Al48 Ge11 O96 Ti1 in C2/m / DFT-r2SCAN / density: 3.95 g cm⁻³ / energy above the convex hull of competing phases: 17 meV per atom / cohesive energy per atom: 6.14 eV per atom
Tb2Ti2O7 in Fd-3m, (110) surface / DFT-r2SCAN / specific surface energy: 1.29 J/m²
Si4 Ti3 in Cmcm, (010) surface plane / DFT-r2SCAN / specific surface energy: 1.38 J/m²
Y3Pt4Ge6 in P21/m, (014) surface / DFT-r2SCAN / adsorption energy of intact H2 (r²SCAN): -0.22 eV